First-principles data

Within DFT (PBEsol), CsAgCdS2 (space group I-4m2, #119) (remark: doubtful) is found to have an ε(0) of 14.0.
HfZrO2Se2 (space group Pmm2, #25) (under 5 GPa pressure) was studied in DFT (PBEsol) (remark: doubtful), where its ε(0) equals 45.5.
Within DFT (PBEsol), HfSn3O8 (space group Cmmm, #65) (-1.5% (100) biaxial strain) is found to have an ε(0) of 14.1.
Sc4AlSiNO8 (space group P21/c, #14) was studied in DFT (PBEsol), where its ε(0) equals 19.1.